Simulation summary

Ta (111) [Im-3m]/AgScSe2 (10-12) [P-3m1] by r²SCAN+rVV10 -> shortest nearest-neighbour distance across the interface 2.51 angstrom, interface dipole potential step ΔV -0.499 eV
paraelectric lead bismuth niobate by r2SCAN -> mass density 8.38 g/cm^3, E_hull (compound itself excluded from the hull) 29 meV/atom, cohesive energy (E_coh) 5.40 eV atom⁻¹
Fm-3m Al(111) on I-42m Zr3GeO8(101) by r²SCAN+rVV10 with HSE06 band edges (remark: this method failed a lab check: a barrier's change between two metals on one substrate) -> φBn 1.05 eV, φBp 4.67 eV
In (110) [I4/mmm]/Mg3NF3 (100) [Pm-3m], lattice match 2 by r²SCAN+rVV10 -> shortest nearest-neighbour distance across the interface 2.45 angstrom, interface dipole potential step ΔV 1.41 eV
Fm-3m Pb(111) on P63/mmc Sc2O2S(0001) by r²SCAN+rVV10 -> shortest nearest-neighbour distance across the interface 2.93 angstrom, interface dipole potential step ΔV 0.261 eV
P4/mmm NbRu(111) on P4/nmm PbClF(001), fit 2 by r²SCAN+rVV10 -> shortest nearest-neighbour distance across the interface 2.47 angstrom, interface dipole potential step ΔV -0.120 eV
Al2TiO5 (010) [Cmcm]/CaO2H2 (0001) [P-3m1] by r²SCAN+rVV10 -> work of separation per unit area 0.589 J/m^2, shortest nearest-neighbour distance across the interface 1.81 angstrom, interface dipole potential step ΔV 2.18 eV
Sc3InO [Pm-3m] by r2SCAN -> mass density 5.06 g/cm^3, E_hull (compound itself excluded from the hull) -25 meV/atom, cohesive energy (E_coh) 5.08 eV atom⁻¹, DOS(EF) 0.65 per eV per atom
SrSiO3 (10-1) [C2/c]/Zr2N2S (10-10) [P63/mmc] interface by r²SCAN+rVV10 with HSE06 band edges -> ΔEv (SrSiO3 relative to Zr2N2S) -3.29 eV, ΔEc (SrSiO3 relative to Zr2N2S) 1.74 eV
Al0.25Ga0.75As0.3125P0.6875/Al0.6875Ga0.3125As0.4375P0.5625 heterostructure on GaAs0.5P0.5(001) by HSE06 with spin–orbit coupling -> ΔEc (Al0.6875Ga0.3125As0.4375P0.5625 relative to Al0.25Ga0.75As0.3125P0.6875) -0.174 eV, ΔEv (Al0.25Ga0.75As0.3125P0.6875 relative to Al0.6875Ga0.3125As0.4375P0.5625) 0.197 eV, calculated Eg(Al0.25Ga0.75As0.3125P0.6875) 2.02 eV, calculated Eg(Al0.6875Ga0.3125As0.4375P0.5625) 2.05 eV
SnSe (010) [Cmcm]/ZnTe (100) [F-43m] by r²SCAN+rVV10 -> work of separation per unit area 0.468 J/m^2, shortest nearest-neighbour distance across the interface 2.59 angstrom, interface dipole potential step ΔV -0.706 eV
Fm-3m Ag(100) on Fm-3m SrSe(100) by r²SCAN+rVV10 (remark: this method failed a lab check: work of separation) -> work of separation per unit area 0.766 J/m^2
PrMg (100) [Pm-3m]/La4Ti3O12 (0001) [R-3], lattice match 4 by r²SCAN+rVV10 -> shortest nearest-neighbour distance across the interface 2.39 angstrom, interface dipole potential step ΔV 0.625 eV
vertical BN/GeH heterostructure of monolayers by r²SCAN+rVV10 -> interlayer binding energy 10.0 meV/Å^2, interlayer separation 2.65 angstrom, potential step due to the interface dipole -0.118 eV
Dy2O3 (110) [Ia-3]/GaN (110) [F-43m] interface by r²SCAN+rVV10 with HSE06 band edges (remark: 4f levels left out) -> ΔEv (Dy2O3 relative to GaN) -1.73 eV, ΔEc (Dy2O3 relative to GaN) 0.759 eV
Pm-3n Nb3Ge(100) on P-421m BaSe3(001) by r²SCAN+rVV10 with HSE06 band edges (remark: this method failed a lab check: a barrier's change between two metals on one substrate) -> φBn 1.41 eV, φBp 0.449 eV